First-principles data

crystal	symmetry	system	method	lattice constant a [Å]	lattice constant c [Å]	mean distance from the doped site to its 3 nearest neighbours [Å]	change in volume per atom [%]
2H-WS2	P63/mmc	arsenic substituting for sulfur, 1 in every 16 substituted	rev-vdW-DF2	3.189	12.25	2.543	0.036